{"compound": "GeCu2O4", "space_group": "Fddd", "method": "PBEsol+SOC", "magnetic moment [μ_B/atom]": 0.00}
{"compound": "WVTe4 (tungsten vanadium telluride)", "space_group": "P-6m2", "method": "revTPSS", "magnetic moment [μ_B/atom]": 0.16}